First-principles data

r2SCAN predicts that a neutral Ta interstitial in Cs2TaBr6 in Fm-3m (36-atom cell) has a maximum change in position of a host atom of 1.130 angstrom.